Computed values

Q: What does HSE06 hybrid DFT give for Sc3BO6 (Cmc2_1, orthorhombic)?
A: The computed smallest direct band-gap energy Eg,dir is 5.63 eV.

Q: What does r2SCAN meta-GGA give for Ni6SbO8 (Fm-3m)?
A: The formation energy per atom is -1.10 eV per atom.

Task: estimate the the Boltzmann equation for a metal (r2SCAN, scaled by Ziman's formula, with PBEsol's spin-orbit correction) result for In2BiTe (P4/mmm, tetragonal) (spin-orbit: if heavy).
Answer: ρph(77 K) from Ziman's resistivity formula 7.54 μΩ cm

Task: estimate the r2SCAN meta-GGA result for Dy3Fe2B10 (P2/m, monoclinic) (remark: 4f levels left out).
Answer: computed bandgap 0.00 eV

Q: What does r2SCAN meta-GGA give for KTl6In7S14 (R-3, rhombohedral)?
A: The K0 is 53 GPa.

Task: estimate the r2SCAN, from the optical spectrum result for ScTh2O2S3 (I4/mmm, tetragonal).
Answer: Drude plasma frequency 2.81 eV

Q: What does HSE06 hybrid DFT give for Li3Bi3Te2O12 (Ia-3d)?
A: The computed smallest direct band-gap energy Eg,dir is 4.46 eV.

Q: What does r2SCAN meta-GGA give for Hf2CoCuSn2 (P-4m2, tetragonal)?
A: The crystal density is 10.44 g/cc, the signed distance to the hull of all other phases (positive above) is -68 meV atom⁻¹ and the cohesive energy Ec is 5.09 eV per atom.

Task: estimate the r2SCAN+rVV10 result for CsKAl2O4 (Pbca, orthorhombic).
Answer: shear modulus G 43 GPa and modulus of elasticity in tension 109 GPa

Task: estimate the r2SCAN meta-GGA result for V5Ge3N (P63/mcm).
Answer: cell volume per atom 12.8 Å3/atom

Task: estimate the r2SCAN meta-GGA result for Po2Te (C2/m, monoclinic).
Answer: magnetization M 0.00 μ_B/atom

Task: estimate the r2SCAN+rVV10 result for Dy3ScAlS7 (P63).
Answer: formation energy per atom -2.11 eV per atom

Task: estimate the r2SCAN meta-GGA result for the (310) facet of Pd3Pt2In3 (Cmmm, orthorhombic).
Answer: specific surface energy 1.17 J/m²

Q: What does r2SCAN meta-GGA give for Hf3Mn (Cmcm, orthorhombic)?
A: The crystal density is 12.08 g/cc, the signed distance to the hull of all other phases (positive above) is 78 meV atom⁻¹, the cohesive energy Ec is 5.57 eV per atom and the Fermi-level density of states is 0.72 per eV per atom.

Q: What does r2SCAN meta-GGA give for Be2Al2CSe2S (Pmm2)?
A: The crystal density is 3.53 g/cc, the signed distance to the hull of all other phases (positive above) is 41 meV atom⁻¹ and the cohesive energy Ec is 4.59 eV per atom.

Task: estimate the B3LYP result for Ga2Ti8GeO21 (Imm2, orthorhombic).
Answer: cell volume per atom 13.8 Å3/atom

Task: estimate the r2SCAN meta-GGA result for Ru6Ag7Ge2Si3 (P4/mmm, tetragonal) (spin-orbit: if heavy).
Answer: minimum eigenvalue of the electron-phonon resistivity tensor ρe-ph at room temperature 7.39 μΩ cm, resistivity anisotropy ρ_max/ρ_min 54.98, phonon contribution to the resistivity at 77 K from Ziman's formula with the r2SCAN functional and any spin-orbit coupling (SOC) correction 1.79 μΩ cm, temperature coefficient of the phonon-limited resistivity at room temperature (r2SCAN, with any spin-orbit correction) 0.362 % per K, τ_Drude (300 K, r2SCAN, SOC-corrected where applicable) 14.4 fs and plasma energy ħω_p calculated with r2SCAN, including any SOC shift 5.56 eV

Q: What does r2SCAN meta-GGA give for Sr3TiV2O9 (P-3m1, trigonal)?
A: The K0 is 194 GPa.

Measurements on RbBC4N4 (I41/a) find a density of 1.764 g/cm³ (tetragonal, calculated from X-ray cell).
Q: What does r2SCAN meta-GGA give for RbBC4N4 (I41/a)?
A: The crystal density is 1.79 g/cc, the signed distance to the hull of all other phases (positive above) is 393 meV atom⁻¹ and the cohesive energy Ec is 5.69 eV per atom.

Task: estimate the HSE06 hybrid DFT result for Ca2FePdH6 (C2/m, monoclinic).
Answer: computed smallest direct band-gap energy Eg,dir 1.88 eV

Task: estimate the r2SCAN+rVV10 result for Sr2ErNbO6 (C2/m) (no spin).
Answer: K0 157 GPa

Task: estimate the r2SCAN meta-GGA result for Zr3Zn2AlN (Fd-3m, cubic).
Answer: cell volume per atom 16.0 Å3/atom

Task: estimate the DFT (PBEsol) result for Hf3RhO (Cmcm, orthorhombic).
Answer: K0 185 GPa

Task: estimate the r2SCAN meta-GGA result for the (110) surface of SrNiH3 (Pm-3m) (no spin).
Answer: specific surface energy 0.68 J/m²